Computed values

Crystal & Space group & Case & measured & Functional & Result \\
\hline
Ni$_6$V$_2$O$_9$ & C2/m, monoclinic & - & - & HSE06 (on a learned potential's structures, which DFT didn't relax again where its forces were small, with any size correction from that potential's own relaxations, and in HSE06's lattice) & copper interstitial migration energy along the most favorable pathway (HSE06) 0.17 eV \\
BaScSi$_3$ & P6/mmm, hexagonal & - & - & r2SCAN+rVV10 & average volume per atom 23.6 Å³/atom \\
Zr$_7$N$_9$ & Immm, orthorhombic & - & - & DFT (r2SCAN) & E$_{form}$ -1.74 eV atom⁻¹ \\
WTe$_2$ (tungsten telluride) & Pnma, orthorhombic & - & WTe2 (Pmn21): density = 9.4 g/cm³ & r2SCAN+rVV10 & crystallographic density D$_x$ 9.22 g cm⁻³; signed distance to the hull of all other phases (positive above) -72 meV/atom; cohesive energy per atom 4.58 eV atom⁻¹; total DOS at the Fermi energy 0.13 per eV per atom \\
SmFe2Si2 & I4/mmm & (103) face, without spin polarization & - & DFT (PBEsol) & work function Φ 4.09 eV \\
NaSr$_4$GaAs$_2$Te$_3$(203) surface & P2$_1$/c, monoclinic & - & - & r2SCAN+rVV10 & ionization potential (IP) 4.13 eV \\
In$_2$GaAlAs$_4$ & I-4, tetragonal & - & - & hybrid DFT (HSE06) & net magnetic moment μ 0.00 μ_B/atom \\
Sb$_3$Te$_2$S & P-3m1, trigonal & neutral S vacancy (V$_{\mathrm{S}}$), S-rich regime & - & r2SCAN+rVV10 & energy of formation 1.87 eV \\